DFT results

CN-covered Si-terminated tetragonal WSi$_{2}$(112), supercell area of 1.24 nm² | rev-vdW-DF2 (remark: not checked against measurements; the surface itself rearranges; lies above a mixture of thinner and denser layers in rev-vdW-DF2) | average formation energy per adsorbate at a coverage of 6.4 nm⁻², relative to gas-phase CH$_{4}$, NH$_{3}$ and H$_{2}$: 2.60 eV | average formation energy per adsorbate at a coverage of 8.0 nm⁻², relative to gas-phase CH$_{4}$, NH$_{3}$ and H$_{2}$: 2.67 eV
an adlayer of SiF on Mo(110), 1.12 nm² cell | optB88-vdW//rev-vdW-DF2 (remark: lies above a mixture of thinner and denser layers in rev-vdW-DF2) | average formation energy per adsorbate at a coverage of 5.3 nm⁻², relative to gas-phase HF, SiH$_{4}$ and H$_{2}$: -2.54 eV
overlayer of SiF on the TiSi$_{2}$(131) slab terminated by both Si and Ti atoms (Strukturbericht C54, bulk axes a < b < c), supercell area of 1.11 nm² | optB88-vdW//rev-vdW-DF2 (remark: not checked against measurements) | average formation energy per adsorbate at a coverage of 14.5 nm⁻², relative to gas-phase HF, SiH$_{4}$ and H$_{2}$: -1.09 eV | average formation energy per adsorbate at a coverage of 16.3 nm⁻², relative to gas-phase HF, SiH$_{4}$ and H$_{2}$: -0.85 eV
layer of O adatoms on the (10-15) surface of Ru, supercell area of 1.35 nm² | r2SCAN+rVV10//rev-vdW-DF2 (remark: the surface itself rearranges) | mean energy of formation per adsorbate from O$_{2}$(g) at 21.4 per nm²: -1.83 eV
CN adsorbate layer on the Si termination of hexagonal MoSi$_{2}$(10-11), supercell area of 1.07 nm² | RPBE//rev-vdW-DF2 (remark: not checked against measurements; the surface itself rearranges; may be far too high, as forms that rebuild the surface were set aside) | average formation energy per adsorbate at a coverage of 14.1 nm⁻², relative to gas-phase CH$_{4}$, NH$_{3}$ and H$_{2}$: 3.35 eV
adsorbed CN on the N/Ti-terminated (100) surface of TiN, supercell area of 1.07 nm² | r2SCAN+rVV10//rev-vdW-DF2 (remark: not checked against measurements) | average formation energy per adsorbate at a coverage of 0.9 nm⁻², relative to gas-phase CH$_{4}$, NH$_{3}$ and H$_{2}$: 2.45 eV | average formation energy per adsorbate at a coverage of 1.9 nm⁻², relative to gas-phase CH$_{4}$, NH$_{3}$ and H$_{2}$: 2.54 eV | average formation energy per adsorbate at a coverage of 2.8 nm⁻², relative to gas-phase CH$_{4}$, NH$_{3}$ and H$_{2}$: 2.62 eV | average formation energy per adsorbate at a coverage of 3.7 nm⁻², relative to gas-phase CH$_{4}$, NH$_{3}$ and H$_{2}$: 2.70 eV | average formation energy per adsorbate at a coverage of 4.7 nm⁻², relative to gas-phase CH$_{4}$, NH$_{3}$ and H$_{2}$: 2.77 eV | average formation energy per adsorbate at a coverage of 5.6 nm⁻², relative to gas-phase CH$_{4}$, NH$_{3}$ and H$_{2}$: 2.84 eV
Mo$_{3}$Si(110)-Si surface carrying an atomic F adlayer, supercell area of 1.35 nm² | RPBE//rev-vdW-DF2 (remark: not checked against measurements; the surface itself rearranges) | mean energy of formation per adsorbate from F$_{2}$(g) at 8.9 per nm²: -3.44 eV | mean energy of formation per adsorbate from F$_{2}$(g) at 11.8 per nm²: -3.35 eV | mean energy of formation per adsorbate from F$_{2}$(g) at 14.8 per nm²: -3.26 eV
layer of P adatoms on the (111) surface of Ir, supercell area of 1.03 nm² | r2SCAN+rVV10//rev-vdW-DF2 (remark: the surface itself rearranges; at best metastable in rev-vdW-DF2) | E$_{f}$ per adsorbate at 16.5 nm⁻² (average, referenced to PH$_{3}$(g) and H$_{2}$(g)): -0.93 eV
adlayer of WCp on W(110), supercell area of 1.78 nm² | rev-vdW-DF2 (remark: not checked against measurements; at best metastable in rev-vdW-DF2) | average formation energy per adsorbed species at 4.5 per square nanometre, referred to solid tungsten and the gases CH$_{4}$ and H$_{2}$: 5.06 eV
adsorbed NH on the Si/Ti-terminated (0001) surface of Ti$_{5}$Si$_{3}$, supercell area of 1.44 nm² | rev-vdW-DF2 (remark: not checked against measurements; the surface itself rearranges; the program warned about an electronic state) | E$_{f}$ per adsorbate at 12.5 nm⁻² (average, referenced to NH$_{3}$(g) and H$_{2}$(g)): -0.66 eV | E$_{f}$ per adsorbate at 14.6 nm⁻² (average, referenced to NH$_{3}$(g) and H$_{2}$(g)): -0.57 eV
an adlayer of NbCp on Si-terminated NbSi2(10-12), 1.53 nm² cell | rev-vdW-DF2 (remark: not checked against measurements; the surface itself rearranges; may be far too high, as forms that rebuild the surface were set aside) | average formation energy per adsorbed species at 3.3 per square nanometre, referred to solid niobium and the gases CH$_{4}$ and H$_{2}$: 3.86 eV | average formation energy per adsorbed species at 3.9 per square nanometre, referred to solid niobium and the gases CH$_{4}$ and H$_{2}$: 4.10 eV
CH$_{3}$O overlayer on δ-Ni$_{2}$Si(100) with Ni termination (Miller indices for b < a < c), supercell area of 1.05 nm² | rev-vdW-DF2 (remark: not checked against measurements) | average formation energy per adsorbate at a coverage of 1.0 nm⁻², relative to gas-phase CH$_{4}$, H$_{2}$O and H$_{2}$: 0.33 eV | average formation energy per adsorbate at a coverage of 2.9 nm⁻², relative to gas-phase CH$_{4}$, H$_{2}$O and H$_{2}$: 0.34 eV | average formation energy per adsorbate at a coverage of 3.8 nm⁻², relative to gas-phase CH$_{4}$, H$_{2}$O and H$_{2}$: 0.37 eV | average formation energy per adsorbate at a coverage of 5.7 nm⁻², relative to gas-phase CH$_{4}$, H$_{2}$O and H$_{2}$: 0.49 eV | average formation energy per adsorbate at a coverage of 7.6 nm⁻², relative to gas-phase CH$_{4}$, H$_{2}$O and H$_{2}$: 0.57 eV | average formation energy per adsorbate at a coverage of 10.5 nm⁻², relative to gas-phase CH$_{4}$, H$_{2}$O and H$_{2}$: 0.98 eV
an adlayer of Me-amd on Ru/Si-terminated CsCl-type RuSi(110), 0.97 nm² cell, Me-amd: N,N'-dimethylacetamidinate | r2SCAN+rVV10//rev-vdW-DF2 (remark: not checked against measurements; the surface itself rearranges; at best metastable in rev-vdW-DF2; a forced packing, past saturation) | average formation energy per adsorbate at a coverage of 5.1 nm⁻², relative to gas-phase CH$_{4}$, NH$_{3}$ and H$_{2}$: 5.68 eV
fluorine adatom layer on the CoSi$_{2}$(110) surface exposing both cobalt and silicon, supercell area of 1.21 nm² | rev-vdW-DF2 (remark: not checked against measurements; the surface itself rearranges) | mean energy of formation per adsorbate from F$_{2}$(g) at 9.9 per nm²: -3.77 eV | mean energy of formation per adsorbate from F$_{2}$(g) at 13.2 per nm²: -3.69 eV
iodine adatom layer on the RhAl(110) surface exposing both aluminum and rhodium, supercell area of 1.01 nm² | RPBE//rev-vdW-DF2 (remark: not checked against measurements) | mean energy of formation per adsorbate from I2(g) at 1.0 per nm²: -1.54 eV | mean energy of formation per adsorbate from I2(g) at 2.0 per nm²: -1.53 eV | mean energy of formation per adsorbate from I2(g) at 3.0 per nm²: -1.53 eV | mean energy of formation per adsorbate from I2(g) at 4.0 per nm²: -1.55 eV | mean energy of formation per adsorbate from I2(g) at 4.9 per nm²: -1.32 eV | mean energy of formation per adsorbate from I2(g) at 5.9 per nm²: -1.17 eV
adlayer of dmap on Al/Ni-terminated NiAl(110), 1.64 nm² cell, dmap: 1-dimethylamino-2-propoxide | RPBE//rev-vdW-DF2 (remark: not checked against measurements) | ΔE$_{f}$ per adsorbate at θ = 0.6 nm⁻² (ref. CH$_{4}$(g), H$_{2}$O(g), NH$_{3}$(g), H$_{2}$(g)): 5.47 eV | ΔE$_{f}$ per adsorbate at θ = 1.2 nm⁻² (ref. CH$_{4}$(g), H$_{2}$O(g), NH$_{3}$(g), H$_{2}$(g)): 5.71 eV | ΔE$_{f}$ per adsorbate at θ = 1.8 nm⁻² (ref. CH$_{4}$(g), H$_{2}$O(g), NH$_{3}$(g), H$_{2}$(g)): 5.76 eV | ΔE$_{f}$ per adsorbate at θ = 2.4 nm⁻² (ref. CH$_{4}$(g), H$_{2}$O(g), NH$_{3}$(g), H$_{2}$(g)): 6.10 eV | ΔE$_{f}$ per adsorbate at θ = 3.0 nm⁻² (ref. CH$_{4}$(g), H$_{2}$O(g), NH$_{3}$(g), H$_{2}$(g)): 6.08 eV | ΔE$_{f}$ per adsorbate at θ = 4.3 nm⁻² (ref. CH$_{4}$(g), H$_{2}$O(g), NH$_{3}$(g), H$_{2}$(g)): 6.46 eV
layer of N adatoms on the (211) surface of Rh, supercell area of 1.07 nm² | RPBE//rev-vdW-DF2 (remark: the surface itself rearranges; lies above a mixture of thinner and denser layers in rev-vdW-DF2) | mean energy of formation per adsorbate from N$_{2}$(g) at 11.2 per nm²: 0.59 eV
an adlayer of atomic N on Al-terminated γ-TiAl(110), 1.37 nm² cell | r2SCAN+rVV10//rev-vdW-DF2 (remark: not checked against measurements; the slab's lower magnetic state isn't used) | mean energy of formation per adsorbate from N$_{2}$(g) at 0.7 per nm²: -2.24 eV | mean energy of formation per adsorbate from N$_{2}$(g) at 2.2 per nm²: -2.24 eV
adlayer of ScCp on Sc/Si-terminated ScSi(010) (axes c < a < b), supercell area of 1.6 nm² | rev-vdW-DF2 (remark: not checked against measurements) | average formation energy per adsorbed species at 0.6 per square nanometre, referred to solid scandium and the gases CH$_{4}$ and H$_{2}$: 4.54 eV | average formation energy per adsorbed species at 2.5 per square nanometre, referred to solid scandium and the gases CH$_{4}$ and H$_{2}$: 3.84 eV | average formation energy per adsorbed species at 3.1 per square nanometre, referred to solid scandium and the gases CH$_{4}$ and H$_{2}$: 3.81 eV | average formation energy per adsorbed species at 3.8 per square nanometre, referred to solid scandium and the gases CH$_{4}$ and H$_{2}$: 3.85 eV | average formation energy per adsorbed species at 4.4 per square nanometre, referred to solid scandium and the gases CH$_{4}$ and H$_{2}$: 3.98 eV
an adlayer of Me-amd on Si-terminated MnP-type RhSi(011) (axes b < a < c), 1.58 nm² cell, Me-amd: N,N'-dimethylacetamidinate | optB88-vdW//rev-vdW-DF2 (remark: not checked against measurements; a forced packing, past saturation) | average formation energy per adsorbate at a coverage of 5.1 nm⁻², relative to gas-phase CH$_{4}$, NH$_{3}$ and H$_{2}$: 3.85 eV
an adlayer of atomic F on Si-terminated TiSi(210) (axes b < c < a), 0.97 nm² cell | r2SCAN+rVV10//rev-vdW-DF2 (remark: not checked against measurements) | mean energy of formation per adsorbate from F$_{2}$(g) at 1.0 per nm²: -4.32 eV | mean energy of formation per adsorbate from F$_{2}$(g) at 4.1 per nm²: -4.23 eV
aluminum adlayer on aluminum-terminated Al$_{3}$Ti(110), supercell area of 1.4 nm² | RPBE//rev-vdW-DF2 (remark: not checked against measurements; lies above a mixture of thinner and denser layers in rev-vdW-DF2) | average formation energy per adsorbed species at 8.6 per square nanometre, referred to solid aluminum: 0.02 eV | average formation energy per adsorbed species at 10.7 per square nanometre, referred to solid aluminum: 0.01 eV | average formation energy per adsorbed species at 12.9 per square nanometre, referred to solid aluminum: 0.04 eV | average formation energy per adsorbed species at 15.0 per square nanometre, referred to solid aluminum: 0.02 eV
overlayer of OH on the N-terminated (10-11) surface of ε-TaN, supercell area of 1.12 nm² | RPBE//rev-vdW-DF2 (remark: not checked against measurements; the surface itself rearranges; at best metastable in rev-vdW-DF2; a forced packing, past saturation) | E$_{f}$ per adsorbate at 14.3 nm⁻² (average, referenced to H$_{2}$O(g) and H$_{2}$(g)): -0.38 eV
an adlayer of CH3C on Cu(111), 0.9 nm² cell | rev-vdW-DF2 (remark: at best metastable in rev-vdW-DF2) | E$_{f}$ per adsorbate at 10.0 nm⁻² (average, referenced to CH$_{4}$(g) and H$_{2}$(g)): 3.26 eV | E$_{f}$ per adsorbate at 11.1 nm⁻² (average, referenced to CH$_{4}$(g) and H$_{2}$(g)): 3.55 eV
an adlayer of SiF on Si-terminated ZrSi2(021) (axes c < a < b), 0.92 nm² cell | rev-vdW-DF2 (remark: not checked against measurements; lies above a mixture of thinner and denser layers in rev-vdW-DF2) | average formation energy per adsorbate at a coverage of 13.1 nm⁻², relative to gas-phase HF, SiH$_{4}$ and H$_{2}$: -1.08 eV
acac adlayer on Co/Si-terminated CoSi(100), 1.56 nm² cell, acac: acetylacetonate | RPBE//rev-vdW-DF2 (remark: not checked against measurements) | average formation energy per adsorbate at a coverage of 0.6 nm⁻², relative to gas-phase CH$_{4}$, H$_{2}$O and H$_{2}$: 5.96 eV | average formation energy per adsorbate at a coverage of 1.3 nm⁻², relative to gas-phase CH$_{4}$, H$_{2}$O and H$_{2}$: 5.96 eV | average formation energy per adsorbate at a coverage of 1.9 nm⁻², relative to gas-phase CH$_{4}$, H$_{2}$O and H$_{2}$: 6.17 eV | average formation energy per adsorbate at a coverage of 2.6 nm⁻², relative to gas-phase CH$_{4}$, H$_{2}$O and H$_{2}$: 6.30 eV | average formation energy per adsorbate at a coverage of 3.2 nm⁻², relative to gas-phase CH$_{4}$, H$_{2}$O and H$_{2}$: 6.45 eV | average formation energy per adsorbate at a coverage of 3.8 nm⁻², relative to gas-phase CH$_{4}$, H$_{2}$O and H$_{2}$: 6.94 eV
layer of adsorbed CH$_{3}$O on Si-terminated HfSi(210) (lattice parameters b < c < a), supercell area of 1.07 nm² | r2SCAN+rVV10//rev-vdW-DF2 (remark: not checked against measurements; the surface itself rearranges; may be far too high, as forms that rebuild the surface were set aside) | average formation energy per adsorbate at a coverage of 15.0 nm⁻², relative to gas-phase CH$_{4}$, H$_{2}$O and H$_{2}$: 1.15 eV
an adlayer of atomic Cl on Mo/N-terminated β-Mo2N(001), 1.08 nm² cell | rev-vdW-DF2 (remark: not checked against measurements) | mean energy of formation per adsorbate from Cl$_{2}$(g) at 10.2 per nm²: -2.20 eV | mean energy of formation per adsorbate from Cl$_{2}$(g) at 11.1 per nm²: -2.09 eV
adlayer of acac on Al-terminated θ-CuAl2(001), 1.46 nm² cell, acac: acetylacetonate | optB88-vdW//rev-vdW-DF2 (remark: not checked against measurements; the surface itself rearranges) | average formation energy per adsorbate at a coverage of 1.4 nm⁻², relative to gas-phase CH$_{4}$, H$_{2}$O and H$_{2}$: 2.08 eV | average formation energy per adsorbate at a coverage of 2.7 nm⁻², relative to gas-phase CH$_{4}$, H$_{2}$O and H$_{2}$: 2.05 eV | average formation energy per adsorbate at a coverage of 3.4 nm⁻², relative to gas-phase CH$_{4}$, H$_{2}$O and H$_{2}$: 2.49 eV | average formation energy per adsorbate at a coverage of 4.1 nm⁻², relative to gas-phase CH$_{4}$, H$_{2}$O and H$_{2}$: 3.01 eV
Co(0001) slab with a CH$_{3}$C adsorbate layer, supercell area of 0.85 nm² | r2SCAN+rVV10//rev-vdW-DF2 (remark: not checked against measurements; its magnetic state may differ from rev-vdW-DF2's) | E$_{f}$ per adsorbate at 3.5 nm⁻² (average, referenced to CH$_{4}$(g) and H$_{2}$(g)): 1.79 eV | E$_{f}$ per adsorbate at 4.7 nm⁻² (average, referenced to CH$_{4}$(g) and H$_{2}$(g)): 1.77 eV | E$_{f}$ per adsorbate at 5.9 nm⁻² (average, referenced to CH$_{4}$(g) and H$_{2}$(g)): 1.81 eV | E$_{f}$ per adsorbate at 7.1 nm⁻² (average, referenced to CH$_{4}$(g) and H$_{2}$(g)): 1.83 eV | E$_{f}$ per adsorbate at 8.2 nm⁻² (average, referenced to CH$_{4}$(g) and H$_{2}$(g)): 1.87 eV | E$_{f}$ per adsorbate at 9.4 nm⁻² (average, referenced to CH$_{4}$(g) and H$_{2}$(g)): 2.01 eV
adlayer of PtCp on Si-terminated PtSi(011) (axes b < a < c), supercell area of 1.58 nm² | optB88-vdW//rev-vdW-DF2 (remark: not checked against measurements) | average formation energy per adsorbed species at 0.6 per square nanometre, referred to solid platinum and the gases CH$_{4}$ and H$_{2}$: 5.12 eV | average formation energy per adsorbed species at 1.9 per square nanometre, referred to solid platinum and the gases CH$_{4}$ and H$_{2}$: 4.95 eV | average formation energy per adsorbed species at 2.5 per square nanometre, referred to solid platinum and the gases CH$_{4}$ and H$_{2}$: 5.02 eV | average formation energy per adsorbed species at 3.2 per square nanometre, referred to solid platinum and the gases CH$_{4}$ and H$_{2}$: 5.06 eV | average formation energy per adsorbed species at 5.1 per square nanometre, referred to solid platinum and the gases CH$_{4}$ and H$_{2}$: 5.49 eV